DFT results

crystal; theory; remark; d_min(adatom–V) at the lowest-energy adsorption site [angstrom]; perpendicular height over the clean surface's highest atom, in the most favorable site [angstrom]; Bader charge at the lowest-energy site [e]; magnitude of the adatom's Hirshfeld magnetic moment (spin only) at the lowest-energy site [μB]
Mn adatom on V(110); PBEsol; functionals disagree on its spin; 2.30; 1.72; -0.30; 3.02